Calculated properties

DFT-r2SCAN gives La_Si in the TaN(001)/a-SiO₂/TaN(001) stack with 4.0 excess O per nm² (in a-SiO₂, 3.7 Å from the outermost atomic plane of the electrode at interface 1, coordinated by 4 O, 8.0×10¹³ cm⁻²) (remark: one site in one model; includes another atom's leaving its site; not checked against measurements) a formation energy at the electrode's Fermi level (against double hcp La and Si) of -2.81 eV. DD-RSH-CAM predicts that Sr on Ti's site in rutile TiO2 (P42/mnm) has a nearest-neighbor Sr-O distance (charge state 0) of 2.21 Å, a Sr displacement from the ideal lattice site, charge state 0 of 0.48 Å, a nearest-neighbor Sr-O distance (charge state -1) of 2.25 Å, a Sr displacement from the ideal lattice site, charge state -1 of 0.29 Å, a nearest-neighbor Sr-O distance (charge state -2) of 2.26 Å and a Sr displacement from the ideal lattice site, charge state -2 of 0.15 Å. LDA on r²SCAN geometries predicts that the single Shockley fault with Zhdanov notation (4,2) on (0001) in hexagonal silicon carbide (P6₃mc) (6H polytype, Zhdanov symbol read in the direction of the Si-terminated face) has a fault energy per unit area of 3.0 mJ/m². DFT-HSE06 gives TaN(001)/m-HfO₂(001)/TaN(001) stack with an interstitial H (d = 1.8 Å from the electrode's outermost plane, interface 1, 7.5×10¹³ cm^-2) (remark: one site in one model) a change in the electrode's Bader electron count caused by the defect of -0.16 and a Bader charge of the H atom of -0.62 e.